Task: estimate the r2SCAN+SOC result for Ge substituting for Pt (next to 11 Pt and 1 Ti) in TiPt8 in I4/mmm (2.5% Ge).
Answer: DOS within ~0.4 eV of E_F 0.772 states/eV per atom

Q: What does GFN1-xTB (tight binding) give for the Ga_{Si} defect (site 3 of 3) in C4 Ge3 Si3 in C2 (substitution level 1/15)?
A: The DOS within ~0.4 eV of E_F is 0.114 states/eV per atom.

Task: estimate the optB88-vdW result for the Nb_{Mo} defect (site 3 of 3) in Mo6 W1 in I4/mmm (16.7% Nb-doped).
Answer: DOS within ~0.4 eV of E_F 0.566 states/eV per atom

Q: What does WC give for the Hf_{Sc} defect in Mn4 Sc1 Ti1 in F-43m (substitution level 1/4)?
A: The DOS within ~0.4 eV of E_F is 1.174 states/eV per atom, the spin polarisation in the vicinity of the Fermi level is 31.55 %, the net magnetic moment of the simulation cell (spin only) is 9.203 μB and the largest atomic spin magnetic moment is 0.738 μB.

Q: What does HSE12s give for the neutral Va_{Ag} defect in Ag2 Cu1 Mg4 in R-3m (28-site supercell)?
A: The DOS within ~0.4 eV of E_F is 0.300 states/eV per atom.

Q: What does PBEsol give for the neutral O_{i} defect in Ba1 Cu1 Ga4 Pt2 in R-3m (32-site supercell)?
A: The DOS within ~0.4 eV of E_F is 0.390 states/eV per atom.

Task: estimate the r²SCAN result for Au1 Sr4 Zn3 in Pmm2.
Answer: DOS within ~0.4 eV of E_F 0.756 states/eV per atom

Task: estimate the r2SCAN+rVV10 result for Sr3RuFe2O9 in P-3m1.
Answer: DOS within ~0.4 eV of E_F 0.178 states/eV per atom, spin polarisation in the vicinity of the Fermi level 2.12 % and largest atomic spin magnetic moment 3.523 μB

Task: estimate the HSE06 result for the Pt_{Au} defect in Au1 Li2 Sn2 in Fddd (substitution level 1/6).
Answer: DOS within ~0.4 eV of E_F 0.244 states/eV per atom

Q: What does HSE06 give for a neutral O vacancy (3-fold site) in RbAmCO5 in P63/mmc (48-atom cell) (remark: doubtful)?
A: The DOS within ~0.4 eV of E_F is 0.000 states/eV per atom.

Task: estimate the PBEsol result for the Ti_{Al} defect in G-phase MnAl12 (substitution level 1/24).
Answer: DOS within ~0.4 eV of E_F 0.409 states/eV per atom

Q: What does TM give for the Zr_{Ta} defect (next to 4 Ta and 4 W) in Ta4 W3 in R-3m (substitution level 1/16)?
A: The DOS within ~0.4 eV of E_F is 0.869 states/eV per atom.